Calculated properties

| crystal | space group | system | theory | remark | result |
|---|---|---|---|---|---|
| Al7BN8 | Cm | Pb on Al's site, an ordered alloy, on the 4b site with 4 N neighbours at a mean 1.90 Å | DD-RSH-CAM | spin-orbit coupling matters here, and is left out; this method missed its lab check | charge-state transition level (0/+) referenced to the VBM 3.79 eV; charge-state transition level (0/+) under the CBM 2.11 eV; charge-state transition level (-/0) referenced to the VBM 4.10 eV; charge-state transition level (-/0) under the CBM 1.79 eV |
| zincblende zinc telluride | - | vacant Te site, in its lowest form at each charge | DD-r2SCAN | not checked against measurements | charge-state transition level (0/2+) referenced to the VBM 1.16 eV; linear pressure coefficient of ε(+2/0) − E_VBM -138 meV/GPa; pressure derivative of the (+2/0) level depth below the conduction-band minimum 243 meV/GPa |
| ordered AlSb0.125As0.875 | F-43m, no. 216 | Ge substitutional on Al, an ordered alloy, on the 16e site with 3 As + 1 Sb neighbours at a mean 2.49 Å | DD-RSH-CAM | this method missed its lab check | charge-state transition level (0/+) referenced to the VBM 1.65 eV; charge-state transition level (0/+) under the CBM 0.13 eV |
| zincblende cadmium telluride | - | Sb substitutional on Cd | DD-RSH-CAM | a charge may not be stable; spin-orbit coupling matters here, and is left out; a lower state may be missing | charge-state transition level (+/2+) referenced to the VBM 0.23 eV; charge-state transition level (+/2+) under the CBM 1.73 eV |
| monoclinic As2Se3 | P21/c | Rh on As's site, on the 4e site with 3 Se neighbours at a mean 2.42 Å | r2SCAN+rVV10 with HSE06 band edges | less sure for a partly filled d or f shell; a charge may not be stable | charge-state transition level (3-/-) referenced to the VBM 1.79 eV; charge-state transition level (3-/-) under the CBM 0.21 eV |
| wurtzite AlN | P63mc | Ca on Al's site next to a vacancy of Al, net spin 1 μB at charge +1 and 0 μB at charge 0 | HISS | the same atoms are lower as another defect; this method missed its lab check | charge-state transition level (0/+) referenced to the VBM 1.88 eV; charge-state transition level (0/+) under the CBM 4.73 eV |
| Si on W's site beside a vacancy of S in free-standing monolayer 2H-WS2 | - | - | r2SCAN+rVV10 | such values missed their lab check | charge-state transition level (0/+) referenced to the VBM 0.13 eV; charge-state transition level (0/+) under the CBM 1.85 eV; (+1/0) charge transition level relative to the vacuum level -5.83 eV; charge-state transition level (-/0) referenced to the VBM 1.39 eV; charge-state transition level (-/0) under the CBM 0.58 eV; (0/-1) charge transition level relative to the vacuum level -4.56 eV |
| hexagonal cadmium sulfide | - | Bi substitutional on S | r2SCAN+rVV10 with HSE06 band edges | spin-orbit coupling matters here, and is left out; this method missed its lab check | charge-state transition level (0/+) referenced to the VBM 0.94 eV; charge-state transition level (0/+) under the CBM 1.29 eV; charge-state transition level (-/0) referenced to the VBM 1.46 eV; charge-state transition level (-/0) under the CBM 0.77 eV |
| zincblende Si0.5Ge0.5 | - | vacancy–P complex (Va_Si–P_Si), an ordered alloy, net spin 1 μB at charge -2 and 0 μB at charge -3 | r2SCAN | the same atoms are lower as another defect; one charge would lose its carrier to a band; this method missed its lab check | charge-state transition level (3-/2-) referenced to the VBM 0.87 eV; charge-state transition level (3-/2-) under the CBM -0.10 eV |
| YAG (YAG) | - | Sr substitutional on Y | DD-RSH-CAM | a charge may not be stable; the host's gap may be too wide; this method missed its lab check | charge-state transition level (-/0) referenced to the VBM 2.12 eV; charge-state transition level (-/0) under the CBM 5.96 eV |
| ordered Mg0.5Zn0.5Se | P-4m2, no. 115 | vanadium substitutional on Zn, an ordered alloy | DD-RSH-CAM | less sure for a partly filled d or f shell; this method missed its lab check | charge-state transition level (0/+) referenced to the VBM 1.61 eV; charge-state transition level (0/+) under the CBM 2.15 eV |
| luzonite-type Ga0.75Al0.25As | - | Re substitutional on Ga, an ordered alloy | r2SCAN with HSE06 band edges | spin-orbit coupling matters here, and is left out; less sure for a partly filled d or f shell | charge-state transition level (0/+) referenced to the VBM 0.47 eV; charge-state transition level (0/+) under the CBM 1.20 eV |
| rutile SnO2 | P42/mnm | N on O's site next to Nb on Sn's site, in its lowest form at each charge | r2SCAN | the pair may not be bound; its two charges lie on unlike sites or axes; not checked against measurements | charge-state transition level (0/+) referenced to the VBM 0.57 eV; linear pressure coefficient of ε(+1/0) − E_VBM -5 meV/GPa; pressure derivative of the (+1/0) level depth below the conduction-band minimum 59 meV/GPa |
| 4H-SiC | P63mc | P on C's site next to a vacancy of C, on the quasi-cubic site of C and the quasi-cubic site of C, net spin 0 μB at charge +3 and 1 μB at charge +2 | HSE06 | the pair isn't bound at some charges | charge-state transition level (2+/3+) referenced to the VBM 0.91 eV; charge-state transition level (2+/3+) under the CBM 2.23 eV |
| ordered In0.25Al0.75As | P-43m, no. 215 | Ta substitutional on In, an ordered alloy | HSE06 | spin-orbit coupling matters here, and is left out; less sure for a partly filled d or f shell | charge-state transition level (+/2+) referenced to the VBM 0.40 eV; charge-state transition level (+/2+) under the CBM 1.75 eV; charge-state transition level (0/+) referenced to the VBM 0.95 eV; charge-state transition level (0/+) under the CBM 1.20 eV |
| Ag atom inserted into amorphous GeSe | - | mean over cells' lowest sites | HSE06 on r2SCAN geometries | not checked against measurements; a learned potential made the glass; a charge between them is left out, as it didn't stay on the guest | charge-state transition level (-/+) referenced to the VBM 0.69 eV |
| carbon (C) | Fd-3m, no. 227 | substitutional W, net spin 1 μB at charge -1 and 0 μB at charge -2, in a metastable form at charge -1 | r2SCAN | this method missed its lab check | charge-state transition level (2-/-) referenced to the VBM 2.82 eV; charge-state transition level (2-/-) under the CBM 1.54 eV |
| cubic scandium oxide | - | vacant Sc site, on the Sc site with 6 O neighbours at a mean 2.12 Å, net spin 1 μB at charge 0 and 0 μB at charge -1 | r2SCAN | one charge is never the lowest (negative U); this method missed its lab check | charge-state transition level (-/0) referenced to the VBM 1.21 eV; charge-state transition level (-/0) under the CBM 3.23 eV |
| ordered Mg0.5Zn0.5O | Pmc21, no. 26 | C substitutional on O, an ordered alloy, on the 2a site with 2 Mg + 2 Zn neighbours at a mean 1.98 Å | HSE06 | the host's gap may be too narrow | charge-state transition level (0/2+) referenced to the VBM 2.25 eV; charge-state transition level (0/2+) under the CBM 1.62 eV; charge-state transition level (-/0) referenced to the VBM 3.21 eV; charge-state transition level (-/0) under the CBM 0.65 eV |
| interstitial W inside the layer in free-standing monolayer WSi2N4 | - | - | r2SCAN+rVV10 with spin–orbit coupling | such values missed their lab check | charge-state transition level (+/2+) referenced to the VBM -0.57 eV; charge-state transition level (+/2+) under the CBM 2.80 eV; (+2/+1) charge transition level relative to the vacuum level -5.79 eV; charge-state transition level (2-/-) referenced to the VBM 2.70 eV; charge-state transition level (2-/-) under the CBM -0.47 eV; (-1/-2) charge transition level relative to the vacuum level -2.52 eV |
| zirconium silicate (ZrSiO4) | I41/amd, no. 141 | B substitutional on Zr | r2SCAN with HSE06 band edges | the host's gap may be too narrow; the carriers probably lie mostly on the host's atoms; this method missed its lab check | charge-state transition level (2+/3+) referenced to the VBM 0.58 eV; charge-state transition level (2+/3+) under the CBM 5.87 eV |
| ordered Hf0.5Zr0.5O2 | Pc, no. 7 | H–W complex (H_i–W_Hf), net spin 1 μB at charge -2 and 0 μB at charge -3, in a metastable form at charge -2 | r2SCAN | this method missed its lab check | charge-state transition level (3-/2-) referenced to the VBM 4.00 eV; charge-state transition level (3-/2-) under the CBM 0.46 eV |
| ferroelectric lithium niobate | - | B substitutional on Nb | G0W0@r2SCAN + r2SCAN relaxation energies | the carriers may be the host's own; a charge may not be stable; the host's gap is unsure; the carriers probably lie mostly on the host's atoms; a doubtful quasiparticle; not converged with the cell's size; not checked against measurements | charge-state transition level (3+/4+) referenced to the VBM 0.23 eV |
| alpha-gallium nitride | - | N–As complex (N_i–As_N), net spin 0 μB at charge +1 and 1 μB at charge 0, in a metastable form at charge +1 | DD-r2SCAN | the pair isn't bound at some charges | charge-state transition level (0/+) referenced to the VBM 1.62 eV; charge-state transition level (0/+) under the CBM 2.08 eV |
| ordered In0.25Al0.75P | P-43m, no. 215 | La substitutional on In, an ordered alloy | r2SCAN with HSE06 band edges + a polaron self-interaction correction | less sure for a partly filled d or f shell; may be too deep; the host's gap may be too narrow | charge-state transition level (0/+) referenced to the VBM 0.20 eV; charge-state transition level (0/+) under the CBM 2.20 eV |
| wurtzite beryllium oxide | - | Li–Li complex (Li_Be–Li_Be), in its lowest form at each charge | DD-r2SCAN | its two charges lie on unlike sites or axes; not checked against measurements | charge-state transition level (-/0) referenced to the VBM 1.74 eV; linear pressure coefficient of ε(0/-1) − E_VBM -7 meV/GPa; pressure derivative of the (0/-1) level depth below the conduction-band minimum 58 meV/GPa |
| tetragonal zirconia | - | interstitial C atom | r2SCAN with HSE06 band edges | a lower state may be missing; the host's gap may be too narrow | charge-state transition level (2-/2+) referenced to the VBM 3.57 eV; charge-state transition level (2-/2+) under the CBM 2.14 eV |
| tungsten trioxide (WO3) | P21/c, no. 14 | interstitial Pd atom | G0W0@r2SCAN + r2SCAN relaxation energies | not converged with the cell's size; a lower state may be missing; a charge may not be stable; less sure for a partly filled d or f shell; the host's gap is unsure; a doubtful quasiparticle; not checked against measurements | charge-state transition level (0/+) referenced to the VBM 3.23 eV |
| c-silicon | - | Te–S complex (Te_Si–S_Si), in its lowest form at each charge | HSE06 | - | charge-state transition level (0/+) referenced to the VBM 1.07 eV; linear pressure coefficient of ε(+1/0) − E_VBM -12 meV/GPa; pressure derivative of the (+1/0) level depth below the conduction-band minimum -6 meV/GPa |
| CuAu-type In0.5Ga0.5As | - | vacancy–Te complex (Va_In–Te_As), an ordered alloy, in its lowest form at each charge | DD-r2SCAN | not checked against measurements | charge-state transition level (2-/-) referenced to the VBM 0.47 eV; linear pressure coefficient of ε(-1/-2) − E_VBM 4 meV/GPa; pressure derivative of the (-1/-2) level depth below the conduction-band minimum 95 meV/GPa |
| Si2CN4 | Aea2 | interstitial Co | HSE06 | a lower state may be missing; less sure for a partly filled d or f shell; the host's gap may be too narrow; this method missed its lab check | charge-state transition level (2-/-) referenced to the VBM 4.39 eV; charge-state transition level (2-/-) under the CBM 1.39 eV |
| low quartz (silica) | - | vacancy–Sn complex (Va_Si–Sn_Si), net spin 0 μB at charge 0 and 1 μB at charge -1 | HISS | the same atoms are lower as another defect; this method missed its lab check | charge-state transition level (-/0) referenced to the VBM 3.67 eV; charge-state transition level (-/0) under the CBM 5.31 eV |